In₂Se₂Te monolayer, α-In₂Se₃ structure, selenium-indium-selenium-indium-tellurium from the bottom, relaxed from a polar start, fourfold metal below and sixfold above
functional: HSE06 on r2SCAN+rVV10 geometries
remark: not checked against measurements; another form is lower than the polar one
out-of-plane polarization P_2D (positive upward): -9.08 pC/m
voltage of the top-side vacuum with respect to the bottom-side vacuum: -1.025 V

CuAlP₂Se₆ monolayer with the CuInP₂S₆ prototype structure, relaxed from a polar start, dipole pointing up
functional: HSE06 on r2SCAN+rVV10 geometries
remark: not checked against measurements; another form is lower than the polar one
out-of-plane polarization P_2D (positive upward): 4.66 pC/m
voltage of the top-side vacuum with respect to the bottom-side vacuum: 0.527 V